First-principles data

In2Ni3Sn2 (#12)
functional: PET-OMat-S (machine-learned potential)
remark: doubtful: it relaxed to a cell whose proportions differ from the given one's by over 8%
GH: 16.49 GPa
VRH-averaged elastic modulus E: 46.19 GPa
ν (Hill average): 0.401
speed of sound (longitudinal, polycrystalline): 3.476 km/s
vt (polycrystal): 1.415 km/s
θD from elastic constants: 180.3 K

CoFeNiPt (#47)
functional: EAM (force field)
GH: 51.74 GPa
VRH-averaged elastic modulus E: 142.0 GPa

Hg6Se5Te (#156)
functional: Stillinger-Weber (force field)
GH: 17.30 GPa
VRH-averaged elastic modulus E: 46.43 GPa
single-crystal elastic constant C11: 71.99 GPa
single-crystal elastic constant C12: 38.21 GPa
single-crystal elastic constant C13: 35.45 GPa
single-crystal elastic constant C33: 78.61 GPa

Cd5SeTe4 (#160)
functional: bond-order (force field)
GH: 16.80 GPa
VRH-averaged elastic modulus E: 44.11 GPa
single-crystal elastic constant C11: 64.00 GPa
single-crystal elastic constant C12: 28.72 GPa
single-crystal elastic constant C13: 25.39 GPa
single-crystal elastic constant C33: 66.90 GPa